First-principles data

In_As near the HfO₂/InAs(001) interface with In termination of the InAs (5.0 Å into the InAs from interface 2, the lower cation-terminated (001) face of InAs against HfO2, at a site bonded to 4 In) was studied in HISS (remark: one site in one model; includes a wider rearrangement of the stack; the same calculation in HSE06 missed its lab check), where its effective correlation energy U_eff at charge state +2 equals 0.05 eV.
Within HISS, Zn on Si's site near the interface of amorphous SiO2 on amorphous InGaZnO4 (5.3 Å into the amorphous SiO2 from interface 1, at a site bonded to 4 O) (remark: one site in one model; involves a charge at which the stack's own anions bond to each other; the same calculation in HSE06 missed its lab check) is found to have an effective correlation energy U_eff at charge state -1 of -0.37 eV.
Within TASK, In on Al's site near the interface of Al2O3 on As-terminated In0.5Ga0.5As(001) (d = 5.1 Å from interface 1 (upper As-terminated In₀.₅Ga₀.₅As(001)/a-Al₂O₃ interface) into amorphous Al₂O₃, coordinated by 5 O) (remark: one site in one model; includes a wider rearrangement of the stack; not converged with the cell's size; the same calculation in HSE06 missed its lab check) is found to have an effective correlation energy U_eff at charge state -1 of -1.27 eV.
Within TASK, a Mo vacancy near the interface of amorphous HfO2 on monolayer MoS2 (3.1 Å into the monolayer MoS2 from interface 2, at a site bonded to 6 S) (remark: one site in one model; the carrier is trapped on other atoms nearby; not converged with the cell's size; a broken-symmetry spin state; the same calculation in HSE06 missed its lab check) is found to have an effective correlation energy U_eff at charge state +2 of 0.43 eV and an effective correlation energy U_eff at charge state +1 of -0.34 eV.
Within HISS, interstitial O near the interface of SiO2 on Si3N4 (1.5 Å into the amorphous Si3N4 from interface 2, bonded to 3 Si at charge +2, bonded to 2 Si at charge -2) (remark: one site in one model; includes a wider rearrangement of the stack; the defect moves or rebonds away from this site; the same calculation in HSE06 missed its lab check) is found to have an effective correlation energy U_eff at charge state +1 of 0.60 eV.
O vacancy in the vicinity of the a-SiO₂/a-ZrO₂ interface (2-coordinated site (all Zr) in amorphous ZrO₂, 4.7 Å away from interface 2) was studied in TASK (remark: one site in one model; includes a wider rearrangement of the stack; not converged with the cell's size; an unsure charge correction; a lower structure may be missing; the same calculation in HSE06 missed its lab check), where its effective correlation energy U_eff at charge state +1 equals -0.26 eV.
substitutional N on an O site near the amorphous HfO₂/amorphous InGa₃Zn₂O₈ interface (4-coordinated site (all Hf) in amorphous HfO₂, 5.5 Å away from interface 1) was studied in DFT-r2SCAN (remark: one site in one model; includes a wider rearrangement of the stack; not converged with the cell's size; the same calculation in HSE06 missed its lab check), where its effective correlation energy U_eff at charge state +4 equals 0.37 eV and its effective correlation energy U_eff at charge state +3 equals -0.31 eV.
Within TASK, N on O's site near the interface of Al2O3 on Al0.25Ga0.75N(0001) (4.5 Å into the amorphous Al2O3 from interface 2, the N face, (000-1), of Al0.25Ga0.75N against Al2O3, at a site bonded to 3 Al) (remark: one site in one model; the same calculation in HSE06 missed its lab check) is found to have an effective correlation energy U_eff at charge state 0 of 0.49 eV.
a Ga vacancy near the interface of HfO2 on GaN(0001) (3.5 Å into the GaN from interface 1, the Ga face, (0001), of GaN against HfO2, at a site bonded to 4 N) was studied in DFT-r2SCAN (remark: one site in one model; a lower electronic state wasn't relaxed; includes a wider rearrangement of the stack; a broken-symmetry spin state; the same calculation in HSE06 missed its lab check), where its effective correlation energy U_eff at charge state 0 equals -0.55 eV.
Within DFT-r2SCAN, a Ge vacancy near the SiO₂/Si₀.₇₅Ge₀.₂₅(001) interface (Si₀.₇₅Ge₀.₂₅ strained to Si) (4.7 Å into Si₀.₇₅Ge₀.₂₅ from interface 2, local environment 1 Ge + 3 Si) (remark: one site in one model; a nearby site is lower; a lower state of another sort isn't counted; the defect moves or rebonds away from this site; not converged with the cell's size; the same calculation in HSE06 missed its lab check) is found to have an effective correlation energy U_eff at charge state 0 of 0.25 eV and an effective correlation energy U_eff at charge state -1 of 0.52 eV.
Within TASK, H interstitial near the interface of SiO₂ on both c-plane faces of 4H-SiC (model no. 3) (0.1 Å into the amorphous SiO2 from interface 2, the C face, (000-1), of 4H-SiC against SiO2, bonded to 1 C at charge +1, bonded to 1 Si at charge -1) (remark: one site in one model; its depth differs with its charge; the same calculation in HSE06 missed its lab check) is found to have an effective correlation energy U_eff at charge state 0 of -2.22 eV.
interstitial H near the interface of HfO2 on Ga-terminated GaAs(001) (5.4 Å into the GaAs from interface 2, the lower cation-terminated (001) face of GaAs against HfO2, bonded to 1 As + 1 Ga at charge +1, bonded to 1 Ga at charge -1) was studied in DFT-r2SCAN (remark: one site in one model; its depth differs with its charge; the same calculation in HSE06 missed its lab check), where its effective correlation energy U_eff at charge state 0 equals -0.59 eV.
Within DFT-r2SCAN, Ta on Hf's site near the interface of monoclinic HfO2(001) on amorphous SiO2 (1.0 Å from interface 2 on the m-HfO₂ side, 7-fold O-coordinated site) (remark: one site in one model; the same calculation in HSE06 missed its lab check) is found to have an effective correlation energy U_eff at charge state 0 of 0.67 eV.
Within TASK, a vacancy on the Si site near the Al₂O₃-on-4H-SiC(0001) interface (5.9 Å from interface 1 toward the 4H-SiC bulk, Si face (0001) of 4H-SiC in contact with Al₂O₃, C-coordinated site, CN = 4) (remark: one site in one model; the defect moves or rebonds away from this site; the same calculation in HSE06 missed its lab check) is found to have an effective correlation energy U_eff at charge state +1 of 0.74 eV, an effective correlation energy U_eff at charge state 0 of -0.80 eV and an effective correlation energy U_eff at charge state -1 of 0.98 eV.
an Al vacancy near the interface of a SiO₂ layer on the polar faces of Al₀.₂₅Ga₀.₇₅N (in Al₀.₂₅Ga₀.₇₅N, 3.9 Å from interface 2 (Al₀.₂₅Ga₀.₇₅N (0001̄), N face, against SiO₂), 4 N neighbours) was studied in TASK (remark: one site in one model; not converged with the cell's size; an unsure charge correction; the same calculation in HSE06 missed its lab check), where its effective correlation energy U_eff at charge state -2 equals 0.51 eV.
interstitial oxygen in amorphous indium gallium oxide (In:Ga = 2:1) (site hosting a peroxide anion at net defect charge 0, cation–O distances 1.92 Å (Ga) and 2.18 Å (In) for one atom, 2.15 and 2.26 Å (both In) for the other) was studied in DD-PBE0 (remark: a learned potential made the glass; not checked against measurements, and a related check on crystals missed; a single hole may be bound too weakly; one site in one model), where its effective correlation energy U equals -0.94 eV.